Computed values

rock-salt CoO in Fm-3m
functional: hybrid DFT (HSE06)
computed band-gap energy: 3.60 eV

Pb2GeTeSe2 in P3m1
functional: hybrid DFT (HSE06)
computed band-gap energy: 0.89 eV